Compound  Symmetry  System  Method  Result
Ti2CF2 MXene  -  2D sheet, 3 monolayers  r2SCAN+D3(BJ)  average DOS within approximately ±0.2 eV of the Fermi level 0.353 states/eV per atom
Ba6PN2  C2/m  (010)-oriented surface, slab thickness = 8.2 Å  GGA-PBEsol  average DOS within approximately ±0.2 eV of the Fermi level 0.400 states/eV per atom
MgLaAgIn  F-43m  -  HSE  average DOS within approximately ±0.2 eV of the Fermi level 0.362 states/eV per atom; average v_F 7.522 10⁵ m/s
WNi2  Immm  (110)-oriented surface, slab thickness = 10.6 Å  v2-sregTM  average DOS within approximately ±0.2 eV of the Fermi level 0.716 states/eV per atom